DFT results

BaS(100) grown on Ba₂ZrO₄(001) by r2SCAN+rVV10 => work of separation 0.48 J m⁻², shortest nearest-neighbour distance across the interface 2.77 Å, interface dipole 0.93 eV
Ga₂AsP(112) [zincblende (110)] grown on Y₂O₃(110) by r2SCAN+rVV10 => work of separation 1.43 J m⁻², shortest nearest-neighbour distance across the interface 1.92 Å, interface dipole 2.90 eV
Fm-3m Co2MnSi(110) on Im-3m K(110) by r2SCAN+rVV10 => work of separation 1.12 J m⁻², shortest nearest-neighbour distance across the interface 3.02 Å, work function difference (Co₂MnSi minus K) 2.38 eV
Mg₂Sn(111) grown on Y₂SiO₅(111̄) by r2SCAN+rVV10 => work of separation 1.16 J m⁻², shortest nearest-neighbour distance across the interface 1.97 Å, interface dipole 1.35 eV